Simulation summary

| Compound | Symmetry | System | Method | Remark | Result |
|---|---|---|---|---|---|
| In4Ga3PAs6 | P1, No. 1 | - | r2SCAN meta-GGA | - | unit-cell parameter a 4.159 Å; lattice constant b 7.206 Å; lattice parameter c 12.51 Å |
| Cs2BaSn2Te4 (cesium barium tin telluride) | C2/m, No. 12 | - | HSE06 hybrid DFT | - | unit-cell parameter a 19.70 Å; lattice constant b 4.564 Å; lattice parameter c 9.788 Å |
| (11-20)-oriented Mo4InGeC2 surface | P-6m2, No. 187 | slab thickness = 4.7 Å | DFT (PBEsol) | - | work function 4.15 eV |
| InGa3BP5 | R3m | (11-20) surface, 5.7 Å film | HSE06 hybrid DFT | - | average nearest-neighbour interatomic distance 2.224 Å; slab thickness between the outermost nuclei 4.708 Å; shortest interatomic distance 1.795 Å |
| Ba4Sr2N3H3 | C2/m, No. 12 | - | WC | doubtful: it includes the strain energy of another functional's geometry | E_f -0.63 eV/atom |
| Cu-Pt-Au compound CuPt7Au | Imm2, No. 44 | - | r2SCAN meta-GGA | - | density of states N(E) averaged over approximately EF ± 0.4 eV 1.151 states/eV per atom; ΔE_mix vs. Immm Pt8Au and Immm Cu8Au -45.47 meV/atom |
| Ag2Cr2SiS6 | C2/m | P substituting for S (3-fold site), 1 in 18 | PBEsol+DMFT | not the ground state | max. long-lived d moment (PM state) 3.145 Bohr magnetons; largest instantaneous d-shell magnetic moment 3.362 Bohr magnetons |
| Hf-Rh-In compound Hf3Rh2In3 | P31m, No. 157 | neutral Rh-on-Hf antisite (Rh_Hf), 48-atom cell, chemical potentials of the pure elements | r2SCAN meta-GGA | - | defect formation enthalpy ΔHf 1.39 eV |
| HfRhGe (hafnium rhodium germanide) | P31m, No. 157 | neutral missing Ge atom (v_Ge) (next to 3 Hf and 6 Rh), 27-atom supercell | DFT (PBEsol) | - | density of states N(E) averaged over approximately EF ± 0.4 eV 0.580 states/eV per atom |
| Al5P4Sb | Cm, No. 8 | - | PET-OMat-S (machine-learned potential) | without LO-TO splitting | highest phonon wavenumber at q = 0 (without LO–TO splitting) 423 cm-1 |
| alpha-SnO | - | Sn-site Si (Si_Sn), 1 of 16 replaced | rev-vdW-DF2 | - | density of states N(E) averaged over approximately EF ± 0.4 eV 0.077 states/eV per atom |
| Fr3KBr3Cl | Amm2, No. 38 | - | DFT (PBEsol) | - | speed of sound (shear waves, polycrystal) 1.125 km s⁻¹; elastic-constant Debye temperature TD 105.5 K |
| Y5AuTe4 | - | (001) film, about 9 Å thick (on the ordered crystal's own axes), with In for the outermost Y | DFT (PBEsol) | - | work function 4.11 eV |
| LiTlHgTe2 (lithium thallium mercury telluride) | C2/m, No. 12 | (001)-oriented surface, slab thickness = 9.1 Å | N12 | - | ionization energy 4.40 eV |
| PbSnS2 (lead tin sulfide) | C2/m, No. 12 | (010)-oriented surface, slab thickness = 6.2 Å | PET-OMAD-S (machine-learned potential) | - | surface formation energy 0.54 J/m^2 |
| Nb-Fe-Pt compound NbFe4Pt5 | P4/mmm, No. 123 | (101)-oriented surface, slab thickness = 10.8 Å | MGGAC | - | magnetization M 1.48 Bohr magnetons per atom |